Calculated properties

rhombohedral ZnSiF6 (R-3) was studied in r2SCAN, where its atomic volume equals 11.0 Å3/atom.